single Au adatom on freestanding graphene with a four-atom hole (one C and its three neighbours) passivated by one H per rim atom (6 rim atoms) by RPBE on r²SCAN+rVV10 geometries (remark: not checked against measurements; the highest hop lies on one face, not in the crossing) → through-plane migration barrier across the sheet from the deepest site 1.45 eV